Simulation summary

Task: estimate the PBE result for In2GaAlO6 in R3 (-2.4% uniaxial strain along [1-100]).
Answer: strain energy 5.096 meV per atom and uniaxial stress σ (positive in tension) -6.049 GPa